Calculated properties

UHgBr3 in R-3, #148; r2SCAN+rVV10 shifted to the HSE06 gap; calculated absorption edge offset above Eg 0.02 eV; lowest photon energy with direct absorption coefficient α_dir ≥ 10 μm⁻¹ 2.69 eV; coefficient of direct absorption for 589 nm light 0.00 per μm; ideal PCE at 0.5 μm absorber thickness (direct transitions only) 11.3 %
C26H18Br4CuN4O2 in P-1, #2; r2SCAN+rVV10 shifted to the HSE06 gap; calculated absorption edge offset above Eg 0.03 eV; lowest photon energy with direct absorption coefficient α_dir ≥ 10 μm⁻¹ 3.62 eV; coefficient of direct absorption for 589 nm light 0.54 per μm; ideal PCE at 0.5 μm absorber thickness (direct transitions only) 7.8 %
BiSe2 (bismuth diselenide) in C2/m, #12; r2SCAN+rVV10 shifted to the HSE06 gap; calculated absorption edge offset above Eg 0.06 eV; lowest photon energy with direct absorption coefficient α_dir ≥ 10 μm⁻¹ 1.72 eV; coefficient of direct absorption for 589 nm light 25 per μm; ideal PCE at 0.5 μm absorber thickness (direct transitions only) 30.5 %
LaSe2 (lanthanum diselenide) in P2_1/c, #14; r2SCAN+rVV10 shifted to the HSE06 gap; calculated absorption edge offset above Eg 1.10 eV; lowest photon energy with direct absorption coefficient α_dir ≥ 10 μm⁻¹ 1.81 eV; coefficient of direct absorption for 589 nm light 33 per μm; ideal PCE at 0.5 μm absorber thickness (direct transitions only) 7.1 %
defect chalcopyrite zinc gallium selenide; r2SCAN shifted to the HSE06 gap; calculated absorption edge offset above Eg 0.03 eV; lowest photon energy with direct absorption coefficient α_dir ≥ 10 μm⁻¹ 3.41 eV; coefficient of direct absorption for 589 nm light 0.00 per μm; ideal PCE at 0.5 μm absorber thickness (direct transitions only) 11.2 %
Pu2LiNa3S6 in C2/m, #12; r2SCAN shifted to the HSE06 gap; calculated absorption edge offset above Eg 0.25 eV; lowest photon energy with direct absorption coefficient α_dir ≥ 10 μm⁻¹ 2.10 eV; coefficient of direct absorption for 589 nm light 10 per μm; ideal PCE at 0.5 μm absorber thickness (direct transitions only) 22.6 %
NaCl5 in Cm, #8; r2SCAN+rVV10 shifted to the HSE06 gap; calculated absorption edge offset above Eg 0.25 eV; lowest photon energy with direct absorption coefficient α_dir ≥ 10 μm⁻¹ 3.97 eV; coefficient of direct absorption for 589 nm light 0.00 per μm; ideal PCE at 0.5 μm absorber thickness (direct transitions only) 1.6 %
Tm2ErTl3Te6 in C2/m, #12; r2SCAN+rVV10 shifted to the HSE06 gap (remark: 4f levels left out); calculated absorption edge offset above Eg 1.48 eV; lowest photon energy with direct absorption coefficient α_dir ≥ 10 μm⁻¹ 2.94 eV; coefficient of direct absorption for 589 nm light 0.028 per μm; ideal PCE at 0.5 μm absorber thickness (direct transitions only) 4.4 %
ZnBaF6 in R-3m, #166; r2SCAN shifted to the HSE06 gap; calculated absorption edge offset above Eg 0.15 eV; lowest photon energy with direct absorption coefficient α_dir ≥ 10 μm⁻¹ 2.25 eV; coefficient of direct absorption for 589 nm light 2.4 per μm; ideal PCE at 0.5 μm absorber thickness (direct transitions only) 20.6 %
ReTe2 (rhenium ditelluride) in P-1, #2; r2SCAN+rVV10 shifted to the HSE06 gap; calculated absorption edge offset above Eg 0.41 eV; lowest photon energy with direct absorption coefficient α_dir ≥ 10 μm⁻¹ 1.79 eV; coefficient of direct absorption for 589 nm light 19 per μm; ideal PCE at 0.5 μm absorber thickness (direct transitions only) 18.9 %
MgCaSbI in R-3m, #166; r2SCAN+rVV10 shifted to the HSE06 gap; calculated absorption edge offset above Eg 1.08 eV; lowest photon energy with direct absorption coefficient α_dir ≥ 10 μm⁻¹ 3.26 eV; coefficient of direct absorption for 589 nm light 0.00 per μm; ideal PCE at 0.5 μm absorber thickness (direct transitions only) 2.6 %
ULaBa2S6 in P2_1/c, #14; r2SCAN+rVV10 shifted to the HSE06 gap; calculated absorption edge offset above Eg 0.60 eV; lowest photon energy with direct absorption coefficient α_dir ≥ 10 μm⁻¹ 3.44 eV; coefficient of direct absorption for 589 nm light 0.00 per μm; ideal PCE at 0.5 μm absorber thickness (direct transitions only) 2.2 %